| Formula | Space group | Method | Remark | Formation energy [eV atom⁻¹] |
|---|---|---|---|---|
| rhombohedral Sr3CaN2Br2 | R-3m, #166 | r2SCAN+D3(BJ) | doubtful: it includes the strain energy of another functional's geometry | -1.6 |
| rhombohedral ScAgTe2 | R3m, #160 | hybrid DFT (HSE06) | - | -1.0 |
| monoclinic Zn2Pb2Bi3As | C2, #5 | hybrid DFT (HSE06) | - | 0.1 |
| tetragonal Cs5AuS2Se | P4/mmm, #123 | r2SCAN+D4 | - | -1.0 |
| tetragonal TiTaCu | P4/nmm, #129 | vdW-DF2 | - | -0.1 |
| trigonal VMn3Ga2C2 | P3m1, #156 | DFT (r2SCAN) | - | -0.3 |
| trigonal Sc2Cu3Zn | P-3m1, #164 | DFT (r2SCAN) | - | -0.2 |
| YLi4Ag | F-43m | DFT-PBEsol | - | 0.0 |
| monoclinic ScInSe2O6F2 | Pm, #6 | SevenNet-0 (machine-learned potential) | - | -1.9 |
| orthorhombic Lu2Mn3NiGa4 | C222, #21 | MACE-MPA-0 (machine-learned potential) | not the ground state | -0.3 |
| trigonal Hg3Zn3S4Se2 | P3m1, #156 | SCAN | doubtful: it includes the strain energy of another functional's geometry | -0.5 |
| tetragonal HfTiGa2 | P4/mmm, #123 | hybrid DFT (HSE06) | doubtful: it includes the strain energy of another functional's geometry | -0.5 |
| trigonal KLiMgTe2 | P3m1, #156 | LAK | - | -1.1 |
| VWN2 | P-62m | DFT (r2SCAN) | - | -0.9 |
| tetragonal Rh2NiSb | I4/mmm, #139 | DFT-PBEsol | - | -0.2 |
| rhombohedral Pb4MgS5 | R-3m, #166 | DFT-PBEsol | - | -0.7 |